Crystal; System; Method; Remark; Result
interstitial hydrogen in a stack of amorphous SiO2 sandwiched between Pt(111) electrodes; separation of 1.7 Å from the electrode's top atomic plane facing interface 1, areal concentration 9.9×10¹³ cm⁻²; PBEsol; "one site in one model; not checked against measurements"; formation energy with EF at the electrode Fermi level, relative to H2 molecules -0.61 eV
Cl substituting for O in amorphous HfO2 sandwiched between Ru(0001) electrodes; 1.9 angstrom from the electrode's outer atomic plane at interface no. 1, bonding partners 3 Hf and 1 Ru, 10.5×10¹³ per square centimetre; r²SCAN; "one site in one model; includes another atom's leaving its site; includes a wider rearrangement of the stack; not checked against measurements"; E_f(EF,electrode) relative to molecular Cl2 and molecular O2 2.69 eV
interstitial H in a stack of monoclinic HfO2(010) between Mo(110) electrodes with 5.6 more O per nm²; 7.8 Å from the electrode's outer plane at interface 1, in the monoclinic HfO2, 9.4×10¹³ per cm²; LAK; "one site in one model; only one void was searched; not checked against measurements"; formation energy with EF at the electrode Fermi level, relative to H2 molecules 1.47 eV
interstitial hydrogen in an m-HfO2(010) stack contacted on both sides by TiN(001) electrodes, with an O excess of 3.7 nm⁻²; separation of 2.2 Å from the electrode's top atomic plane facing interface 1, areal concentration 9.4×10¹³ cm⁻²; LAK; "one site in one model; not checked against measurements"; formation energy with EF at the electrode Fermi level, relative to H2 molecules 0.16 eV